Calculated properties

According to DFT (r2SCAN), SiGe(110) with a Sc<sub>5</sub>Si<sub>3</sub> overlayer has an interfacial energy per unit area (γ<sub>int</sub>) of 0.542 J m⁻². At the r2SCAN+rVV10 level, strontium bismuth tantalate (100) (Cmc2<sub>1</sub>) with a sodium chloride (100) (Fm-3m) overlayer shows a shortest interatomic distance across the interface of 2.28 angstrom and a dipole potential step across the interface of -1.37 eV. At the r2SCAN+rVV10 level, iron(110) deposited on wolframite-type zinc tungstate (010) (remark: this method failed a lab check: a work of adhesion's change between two substrates) shows an ideal work of separation of 1.52 J m⁻², a work of adhesion W<sub>ad</sub> (at most 2γ_metal) of 1.52 J m⁻² and an equilibrium contact angle of 118 degrees. According to r2SCAN+rVV10 with HSE06 band edges, gallium oxide (100) (C2/m) with a barium calcium tungstate (110) (I4/m) overlayer has a VBO (Ba<sub>2</sub>CaWO<sub>6</sub> − Ga<sub>2</sub>O<sub>3</sub>) of 0.0688 eV and a CBO (Ba<sub>2</sub>CaWO<sub>6</sub> − Ga<sub>2</sub>O<sub>3</sub>) of 0.146 eV. According to r2SCAN+rVV10 with HSE06 band edges, magnesium germanide (111) (Fm-3m) with a barium titanate (010) (Amm2) overlayer has a VBO (BaTiO<sub>3</sub> − Mg<sub>2</sub>Ge) of -3.48 eV and a CBO (BaTiO<sub>3</sub> − Mg<sub>2</sub>Ge) of -0.390 eV. According to r2SCAN+rVV10, P6/mmm ZrB2(10-11) on P21/c ZrO2(11-1) has a shortest interatomic distance across the interface of 1.46 angstrom and a dipole potential step across the interface of -0.0754 eV. At the r2SCAN+rVV10 with HSE06 band edges level, zinc sulfide (110) (F-43m) with a zinc selenide (110) (F-43m) overlayer shows a VBO (ZnSe − ZnS) of 0.701 eV and a CBO (ZnSe − ZnS) of -0.361 eV. According to r2SCAN+rVV10, zinc gallate (110) (Fd-3m) with a neodymium scandate (001) (Pnma) overlayer has an ideal work of separation of 2.59 J m⁻², a shortest interatomic distance across the interface of 1.85 angstrom and a dipole potential step across the interface of -1.87 eV.